HISS+SOC run on monoclinic Mg2CdHgSe4 (010) (space group Cm), 8.6 Å thick film finished: electron affinity = 3.87 eV
MS1 run on monoclinic Zr2GaSe4 (space group P2/m) finished: density of states within about 0.4 eV of the Fermi level = 0.326 states/eV per atom
r²SCAN+D3(BJ)-ATM run on ScAlN2 (space group P2/m) finished: calculated widest gap near the Fermi level = 1.181 eV, calculated gap between filled and empty levels = 1.181 eV
DSH run on Rb4TlF5 (space group I4), neutral Tl vacancy, 40-atom cell finished: calculated gap between filled and empty levels = 4.044 eV, net spin moment of the cell = 1 μB, largest spin moment on one atom = 0.349 μB
HSE06 run on α-CaB2H8 (space group Fddd), neutral point defect Li(i), 44-atom host supercell finished: calculated widest gap near the Fermi level = 6.145 eV, calculated gap between filled and empty levels = 0.000 eV
PBEsol run on Sc2PtPd (space group Fm-3m), neutral Pd-on-Pt antisite, 32-atom cell, from the pure elements finished: defect formation energy = 0.71 eV
PET-OMat-S (machine-learned potential) run on orthorhombic ordered Cd0.25Hg0.75As2 (space group C222) finished: volume = 27.4 Å³/atom
r2SCAN run on tetragonal rutile vanadium dioxide (001), 5.6 Å thick film finished: density of states within about 0.2 eV of the Fermi level = 0.360 states/eV per atom, spin polarisation near the Fermi level = 100 %, largest spin moment on one atom = 1.085 μB
r²SCAN+rVV10 run on Y2Pt4Ge3Si (space group P-4m2) finished: density of states within about 0.4 eV of the Fermi level = 0.445 states/eV per atom
r2SCAN run on monoclinic AgCu4F8 (space group C2/m) finished: density of states within about 0.4 eV of the Fermi level = 0.368 states/eV per atom, spin polarisation near the Fermi level = -100 %, largest spin moment on one atom = 0.626 μB
HSE06 run on triclinic In2SiO5 (space group P-1) (remark: doubtful: it includes the strain energy of another functional's geometry) finished: energy of formation = -2.10 eV/atom
r2SCAN run on tetragonal GaAl5As6 (space group P-4m2), neutral point defect As(Al) (site 1 of 3), 48-atom host supercell finished: median energy of the optical transitions = 4.605 eV
PBEsol run on orthorhombic NbIr (100) (space group Pmma), 20.5 Å thick film finished: work function = 4.37 eV
r2SCAN run on LiAlP2S6, point defect Se(P) in a sheet, 1 of 8 replaced (remark: doubtful) finished: electron affinity = 4.94 eV
HSE06 run on tetragonal TiGeO4 (space group I4_1md), neutral point defect V(Ge), 48-atom host supercell (remark: doubtful: the moment doesn't fit the electron count, so bands are partly filled on this k-mesh) finished: calculated widest gap near the Fermi level = 1.564 eV, calculated gap between filled and empty levels = 0.000 eV, net spin moment of the cell = 3.75 μB, largest spin moment on one atom = 0.820 μB
r²SCAN+SOC run on 1T-titanium(IV) sulfide (space group P-3m1), point defect Au(Ti), 1 of 9 replaced (remark: doubtful: it includes the strain energy of another functional's geometry) finished: substitution energy = 5.86 eV
r²SCAN+D3(BJ)-ATM run on NiAs-type SnCu, vanadium on the tin site, 1 of 16 replaced finished: substitution energy = 1.40 eV
r2SCAN run on Ag8In4B4PSe15 (space group P1) finished: lattice constant a = 8.302 Å, lattice constant b = 8.360 Å, lattice constant c = 12.17 Å
SOGGA run on orthorhombic ordered MgTe0.25S0.75 (space group Amm2) finished: mean electronic relative permittivity = 4.526, long-wavelength refractive index (mean over directions) = 2.127
PBEsol run on rhombohedral InGa4Al2P7 (space group R3m), neutral point defect Ga(P) (site 4 of 7), relative to the pure elements, supercell of 42 atoms (remark: doubtful: it relaxed to a cell whose proportions differ from the given one's by over 8%) finished: defect formation energy = 2.74 eV
PBEsol run on tetragonal ScNi2P2 (100) (space group I4/mmm), 5.6 Å thick film finished: work function = 4.40 eV
PBEsol run on InGa4Sb5 (space group Imm2) finished: energy of formation = -0.10 eV/atom
mTASK run on CoAsS (space group Pca21), (010) surface, 11.0 Å film finished: electron affinity = 4.41 eV
vdW-DF3-opt1 run on Sr2Zr3O8 (space group C2/m) finished: volume = 15.2 Å³/atom